Computed values

AgAuSn2 (Pnnm) / WC (remark: doubtful: it includes the strain energy of another functional's geometry) / energy of mixing from AuSn and AgSn in the P63/mmc structure -18.44 meV/atom